Formula  Symmetry  Case  Functional  Remark  Result
gas-phase reaction Zr(NH2)3(NMe2) → Zr(NH2)2(NMe2) + NH2  -  -  r2SCAN-D4//PBE0-D3(BJ)  not checked against measurements  bond dissociation energy at 298 K (as an enthalpy) 390.1 kJ mol⁻¹
formation of H2SO4 and Si(OH)(SiH3)3 from S(O)2(OH)(OOH) and SiH(SiH3)3 in aqueous solution  -  undissociated species, c = 1 mol/L, pure H2O as implicit solvent only  LC-ωPBE-D3(BJ)/SMD//B3LYP-D4  checked against only a few measurements  Gibbs free energy change for the reaction at 25 °C -418.0 kJ mol⁻¹
bond cleavage in isolated SiH(OSiH3)⁻ giving SiH + SiH3O⁻  -  -  ωB97M-V//ωB97X-D3(BJ)  not checked against measurements  energy of dissociation at 0 K 2.74 eV
beta-Ga2O3  C2/m  Zr on Ga's site, charge +1, on the Ga site with 6 O at 1.94 to 2.07 Å, atom: Ga with 4 O at 1.82 to 1.86 Å, 3.3 Å from the defect  r²SCAN  -  ground-state q_Bader(Ga) 1.92 e; Bader charge difference Δq of Ga (defective minus pristine crystal) 0.01 e
Y in place of Hf paired with a vacancy of O at the 180° domain wall on (100) in polar orthorhombic (Pca21) HfO2  -  with the tetragonal pattern kept and the polar layers in register, charge +1, defect at (0.5, 0, 0.5) and (0.25, -0.25, 0.75) of the non-polar parent's cell, 3-fold O site, one defect per 51 Å² of wall  r2SCAN+rVV10  -  shortest bond length of Y at its most favourable position at the domain wall 2.12 Å; Bader atomic charge of Y in the minimum-energy configuration at the domain wall 2.23 e; shortest bond length of Y in the energetically favoured domain 2.10 Å; Bader charge of Y in its preferred domain 2.22 e
the third transition state in the aqueous cleavage of the Ge-Si bond of GeH(OH)2-SiH3 (a cluster model of SiGe) by HF  -  3 further explicit waters, etchant at 1 mol/L, associative path; at this point: 2 H transfers  ωB97M-V/SMD//B3LYP-D4  -  central Ge atomic charge (IAO) 1.56 e; partial charge on the leaving silicon from intrinsic atomic orbital analysis -0.10 e
amorphous Y2O3 on amorphous SiO2  -  Si atom (bonded to 4 O at 1.60 to 1.65 Å; 1.2 Å into the amorphous SiO2 from the interface) in a stack  HSE06  one small model of the interface  ground-state Si partial charge from intrinsic atomic orbitals 1.79 e
pristine amorphous InGaZnO4  -  etch step Br2(g) → Br (on 1 In and 1 Zn) + Br (on 1 O) (Br2 breaking its Br-Br bond), periodic slab with a lateral area of 1.16 nm²  r2SCAN+rVV10  one patch of a glass that a learned potential made; charges from the smooth valence density  Σq_Bader (gas-derived atoms, products adsorbed) -0.24 e
freestanding Hf0.5Zr0.5O2 membrane with (111) faces and 8 cation layers, derived from the polar oIII polymorph (Pca2_1)  -  polarization along c, alternating Hf and Zr planes, 4 O per 45 Å² cell on each surface replaced by 2 F each  r2SCAN+rVV10  the same calculation in HSE06 missed its lab check; the k-mesh can miss a band edge  ionization energy from the bulk VBM at the positive polar surface 7.79 eV; ionisation potential from the bulk valence band maximum at the negatively polarised face 10.61 eV
the reaction Ti(NH3)F2* → Ti(NH2)F2* + H* on N/Ti-terminated TiN(100)  -  -  r2SCAN+rVV10//rev-vdW-DF2  this method puts whole depositions too far uphill  energy change of the surface reaction, each species adsorbed on its own -0.31 eV
cubic gallium antimonide  -  point defect B(Sb), -2 charge state, 1 × 10²⁰ defects per cm³, excluding phonon scattering by free carriers  HSE06 (partly with r2SCAN force constants) + T-matrix and Boltzmann transport  the same calculation in r2SCAN missed its lab check on dopants that give free carriers; the defect's scattering is probably a little low  phonon thermal conductivity at room temperature with defect-induced force-constant changes but no mass difference 31.1 W/m·K
solid Tl(Me)3  -  molecular crystal, space group P-1  r2SCAN-D4//rev-vdW-DF2  the same calculation in rev-vdW-DF2 missed its lab check on differences between like compounds; melting and decomposition are ignored; this method overstates metal-organics' vapor pressures, on average over tenfold  common logarithm of the equilibrium vapor pressure in Pa at -75 °C -1.8; common logarithm of the equilibrium vapor pressure in Pa at -25 °C 1.6; common logarithm of the equilibrium vapor pressure in Pa at 25 °C 3.8; equilibrium sublimation temperature at p = 1 Torr 259 K
non-crystalline In-Ga oxide of metal composition In:Ga = 2:1  -  O atom (bonded to 3 In; 2.26 Å from the defect) at an O vacancy (charge +2; the missing O was bonded to 3 In and 1 Ga; nearest metals Ga at 2.1 Å, In at 2.2 Å, In at 2.6 Å, In at 2.6 Å and Ga at 3.3 Å)  HSE06 on r2SCAN geometries  such values missed their lab check; a learned potential made the glass  oxygen-17 quadrupolar coupling C_Q 6.19 MHz
B19 MoIr  Pmma, #51  (001)-oriented single crystal, current direction [010], completely diffuse boundary scattering at the surfaces  r2SCAN + a Boltzmann size-effect model  not checked against measurements; its bulk resistivity comes from a calculation that missed its lab check; the phonons aren't converged  electrical resistivity at T = 295 K for a square cross-section interconnect line with 5 nm width 21.2 micro-ohm cm; electrical resistivity at T = 295 K for a square cross-section interconnect line with 10 nm width 16.7 micro-ohm cm; electrical resistivity at T = 295 K for a square cross-section interconnect line with 20 nm width 14.1 micro-ohm cm
one rhenium atom on an unsupported, defect-free monolayer of 1T-HfSe2  -  -  RPBE on r2SCAN+rVV10 geometries  the same calculation in r2SCAN+rVV10 missed its lab check; may not be converged; a second code binds it more weakly  adsorption energy at the most stable site, relative to the isolated atom (positive = bound) 3.25 eV; transition-state energy relative to the isolated atom, for passage through the sheet -2.12 eV
H_i defect in amorphous In-Ga-Zn oxide, cation ratio In:Ga:Zn = 1:3:2  -  number of atoms: 168, sample index: 7  DD-PBE0  a learned potential made the glass; not checked against measurements  depth of the (+1/-1) level below the conduction band edge with each charge state at its most stable site and only the hydride counted at -1 0.11 eV; thermodynamic (+1/-1) level measured downwards from the conduction band minimum, with the site optimized separately for each charge state 0.31 eV